First-principles data

formula & system & functional & remark & DW migration barrier, defect-free, same wall area [eV] \\
\hline
hydrogen ion (proton) bound to O at the 180° ferroelectric domain wall on (010) in polar orthorhombic (Pca2₁) HfO₂ & with the tetragonal pattern reversed and the polar layers in register, which is locally Pbca, charge +1, defect at (0.25, 0.25, 0.25) of the non-polar parent's cell, 4-fold O site, one defect per 53 Å² of wall, wall moving with oxygen staying in its cation tetrahedron & LDA on r2SCAN+rVV10 geometries & not checked against measurements & 1.975 \\
proton forming a bond with one O atom in the 180° (10-10) domain wall of wurtzite-structured ZnO & IDB* boundary (zigzag), defect carrying charge +1, sheet density of one defect per 101 Å², wall translated with a flat profile & r2SCAN on r2SCAN+rVV10 geometries & not checked against measurements & 1.477 \\
Al in place of Zr at the 180° domain wall on (100) in polar orthorhombic (Pca21) ZrO2 & with the tetragonal pattern reversed and the polar layers in register, charge -1, defect at (0, 0, 0) of the non-polar parent's cell, one defect per 51 Å² of wall, wall moving with oxygen crossing the cation plane & r2SCAN+rVV10 & not checked against measurements & 0.077 \\
La impurity replacing Hf at the 180° DW on (100) in the polar o-phase (Pca2_1) of HfO₂ & with the tetragonal pattern reversed and the polar layers in register, charge -1, defect at (0, 0, 0) of the non-polar parent's cell, one defect per 51 Å² of wall, wall moving with oxygen crossing the cation plane & LDA on r2SCAN+rVV10 geometries & not checked against measurements & 0.124 \\
proton forming a bond with one N atom in the 180° (21-30) domain wall of wurtzite-structured GaN & array of kinks spaced 2.5 cells apart on an IDB*, wall moves as the kinks move, defect of charge +1, wall area 87 Å²/defect & r2SCAN on r2SCAN+rVV10 geometries & not checked against measurements & 1.135 \\
gadolinium on the hafnium sublattice at the 90-degree head-to-tail (011) domain wall in Pca21-phase HfO₂ & twin wall (a,b,c) → (a,c,b), defect of charge -1 at fractional coordinates (0.5, 0.5, 0) of the nonpolar parent phase, one per 74 Å² of wall, no oxygen leaves its cation tetrahedron as the wall moves & LDA on r2SCAN+rVV10 geometries & not checked against measurements & 0.088 \\
vacancy of O at the head-to-tail 90° domain wall on (011) in polar orthorhombic (Pca21) HfO2 & a twin that exchanges b and c, by the operation (a,c,b), charge +2, defect at (0.25, 0.75, 0.75) of the non-polar parent's cell, 3-fold O site, one defect per 74 Å² of wall, wall moving with oxygen staying in its cation tetrahedron & LDA on r2SCAN+rVV10 geometries & not checked against measurements & 0.088 \\
substitutional Si on the Al site at the 180° domain wall lying in the (10-10) plane of wurtzite AlN & zigzag IDB*, ε_xx = ε_yy = -2% with z along the polar axis, charge q = +1, 1 defect per 92 Å² of domain wall, wall displaced as a flat plane & HSE06 on r2SCAN+rVV10 geometries & not checked against measurements & 3.769 \\
Mg impurity replacing Hf at the 180° DW on (010) in the polar o-phase (Pca2_1) of Hf₀.₅Zr₀.₅O₂ & tetragonal pattern unchanged across the wall, polar layers unshifted, cations ordered in alternating planes ⊥ c, charge q = -2, defect position (0, 0, 0) in nonpolar parent-cell coordinates, wall area 53 Å²/defect, non-crossing wall motion (each O stays in its own cation tetrahedron) & r2SCAN+rVV10 & not checked against measurements & 0.141 \\
polar orthorhombic Pca2₁ Hf₀.₅Zr₀.₅O₂ with La on an Hf site paired with a vacant O site at the 180° domain wall on (010) & tetragonal pattern preserved, polar layers aligned, layered cation ordering along c, charge state +1, defect at (0, 0, 0) and (0.25, -0.25, 0.25) in the nonpolar parent cell, 3-fold coordinated O site, one defect per 53 Å² of wall area, wall motion with O remaining inside its cation tetrahedron & HSE06 on r2SCAN+rVV10 geometries & not checked against measurements & 0.145 \\
Al impurity replacing Hf at the 180° DW on (010) in the polar o-phase (Pca2_1) of Hf₀.₅Zr₀.₅O₂ & with the tetragonal pattern kept and the polar layers in register, cations ordered in planes that alternate along c, at -2% biaxial strain across the polar axis, charge -1, defect at (0, 0, 0) of the non-polar parent's cell, one defect per 53 Å² of wall, wall moving with oxygen staying in its cation tetrahedron & LDA on r2SCAN+rVV10 geometries & not checked against measurements & 0.204 \\
wurtzite AlN, 180° DW, (10-10) wall plane, V_N at the wall & IDB* boundary (zigzag), defect carrying charge +3, sheet density of one defect per 185 Å², wall translated with a flat profile & HSE06 on r2SCAN+rVV10 geometries & not checked against measurements & 5.947 \\
N in place of O at the 180° domain wall on (010) in polar orthorhombic (Pca21) Hf0.5Zr0.5O2 & with the tetragonal pattern kept and the polar layers in register, cations ordered in planes that alternate along c, at +1% biaxial strain across the polar axis, charge -1, defect at (0.25, 0.75, 0.25) of the non-polar parent's cell, 3-fold O site, one defect per 53 Å² of wall, wall moving with oxygen staying in its cation tetrahedron & HSE06 on r2SCAN+rVV10 geometries & not checked against measurements & 0.206 \\
Hf substituting for Nb at a (11-20)-oriented 180° domain wall in R3c LiNbO₃ & Y-wall geometry, charge state -1, defect at (0.5, 0.5, 0.5) in the paraelectric parent's rhombohedral setting, one defect per 82 Å² of wall area & HSE06 on r2SCAN+rVV10 geometries & not checked against measurements & 0.219 \\
polar orthorhombic Pca2₁ ZrO₂ with Y on an Zr site paired with a vacant O site at the 180° domain wall on (010) & tetragonal mode preserved across the wall, polar layers in registry, charge state +1, defect pair at (0, 0, 0) and (0.25, -0.25, 0.25) in the nonpolar parent cell, 3-fold coordinated O site, one pair per 54 Å² of wall, wall motion with O remaining inside its cation tetrahedron & r2SCAN+rVV10 & not checked against measurements & 0.096 \\
substitutional Sn on the Al site at the 180° domain wall lying in the (10-10) plane of wurtzite AlN & IDB* boundary (zigzag), defect carrying charge +1, sheet density of one defect per 93 Å², wall translated with a flat profile & r2SCAN on r2SCAN+rVV10 geometries & not checked against measurements & 3.110 \\